formula & symmetry & case & functional & average outward displacement of the defect's nearest neighbors [angstrom] & largest displacement of a host atom [angstrom] \\
\hline
barium aluminum tantalate (Ba2AlTaO6) & Fm-3m & neutral vacant barium site (Va(Ba)), 40-atom simulation cell & PBEsol & 0.033 & 0.091 \\
B2 CoFe & Pm-3m & neutral cobalt antisite on the iron site (Co(Fe)), 32-atom simulation cell & PBE & 0.018 & 0.030 \\
WTiMo2Te8 & P3m1 & neutral vacant tellurium site (Va(Te)) (site 8 of 8), 36-atom simulation cell & rev-vdW-DF2 & 0.476 & 1.758 \\
dhcp aluminum & - & neutral vacancy (Va(Al)) (site 1 of 2), 48-atom simulation cell & PBEsol & -0.052 & 0.053 \\
SrFe2HfO6 & R3 & neutral vacant strontium site (Va(Sr)), 40-atom simulation cell & r²SCAN & 0.033 & 0.279 \\
TiWAs2 & Imm2 & neutral As vacancy (next to 2 Ti and 4 W), under +1% of biaxial strain in the (010) plane ({100} on the underlying tetragonal axes), 36-atom cell & PBEsol & 0.000 & 0.059 \\
InGa3Se3S & P3m1 & neutral vacant selenium site (Va(Se)) (site 1 of 3), 32-atom simulation cell & PBE+D3(BJ) & -0.265 & 0.274 \\
Sn2Ge3SiN8 & Pm & neutral vacant nitrogen site (Va(N)) (site 7 of 8), 28-atom simulation cell & PBE & -0.106 & 0.159 \\
Pb3Sn2S4Se & Cm & neutral tin antisite on the lead site (Sn(Pb)) (site 3 of 3), 30-atom simulation cell & PBE & -0.041 & 0.090 \\
InVC2 & R3m & neutral vacant indium site (Va(In)), 28-atom simulation cell & PBEsol & 0.016 & 0.257 \\
Li2VO2 & C2/m & neutral vacant vanadium site (Va(V)), 30-atom simulation cell & PBEsol & 0.062 & 1.407 \\
InGaNAs & R3m & neutral gallium antisite on the indium site (Ga(In)), 28-atom simulation cell & PBE & -0.168 & 0.169 \\
LaY3P4 & I4/mmm & neutral vacant yttrium site (Va(Y)) (site 2 of 2), 32-atom simulation cell & PBE & 0.080 & 0.105 \\
LaTh3Zn2 & Fmm2 & neutral vacant lanthanum site (Va(La)), 24-atom simulation cell & r²SCAN & -0.036 & 0.254 \\
alpha-cristobalite silica & - & neutral vacant silicon site (Va(Si)), 24-atom simulation cell & PBEsol & -0.235 & 0.569 \\
CrF3 & R-3c & neutral Cr vacancy, 32-atom cell & PBE & 0.171 & 0.187 \\
HfSnS2Se2 & P3m1 & neutral selenium antisite on the sulfur site (Se(S)) (next to 3 Sn), 24-atom simulation cell & PBE+D3(BJ) & 0.021 & 0.029 \\
spinel CdGa2O4 & Fd-3m & neutral Cd vacancy, 28-atom cell & PBE & 0.053 & 0.087 \\
LaYTa2O8 & C2 & neutral vacant tantalum site (Va(Ta)) (site 2 of 2), 24-atom simulation cell & PBEsol & -0.506 & 1.840 \\
ordered In0.5Al0.5N & Pmc2_1 & neutral vacant aluminum site (Va(Al)), 32-atom simulation cell & PBE & 0.305 & 0.363 \\
rhombohedral zinc indium sulfide & R3m & neutral vacant sulfur site (Va(S)) (next to 4 In), 28-atom simulation cell & PBE+D3(BJ) & -0.260 & 1.121 \\
ordered Ge0.0625Si0.9375 & Amm2 & neutral vacant silicon site (Va(Si)) (site 4 of 8), 32-atom simulation cell & r²SCAN & -0.057 & 0.115 \\
ordered Si0.5Ge0.5 & R-3m & neutral germanium antisite on the silicon site (Ge(Si)), 64-atom simulation cell & PBEsol & 0.037 & 0.039 \\
Y2ScInN4 & C2/m & neutral vacant indium site (Va(In)), 32-atom simulation cell & PBEsol & 0.140 & 0.151 \\
Ti2CuAl & Pmmm & neutral aluminum antisite on the copper site (Al(Cu)), 32-atom simulation cell & PBEsol & 0.023 & 0.071 \\
Ga3P2As & Cm & neutral Ga-on-As antisite (site 2 of 2), 36-atom cell & r²SCAN & 0.006 & 0.099 \\
Co2FeSi & Fm-3m & neutral vacant iron site (Va(Fe)), 32-atom simulation cell & PBEsol & 0.002 & 0.044 \\
LiTi2O4 & I4_1/amd & neutral vacant lithium site (Va(Li)), 28-atom simulation cell & PBEsol & 0.049 & 0.050 \\
ordered MoTe0.75S1.25 & P1 & neutral vacant sulfur site (Va(S)) (site 5 of 5), 24-atom simulation cell & r2SCAN+D3(BJ) & -0.016 & 0.116 \\
Ge2N2O & Cmc2_1 & neutral vacant oxygen site (Va(O)), 30-atom simulation cell & PBEsol & -0.266 & 0.316 \\
IrO2 & P42/mnm & neutral O vacancy, 24-atom cell & PBEsol & -0.128 & 0.200 \\
TaSiC2 & P3m1 & neutral vacant silicon site (Va(Si)) (site 2 of 2), biaxially strained by +1.5% in the (0001) plane (ordered-cell indices), supercell of 32 atoms & PBE & 0.335 & 0.459 \\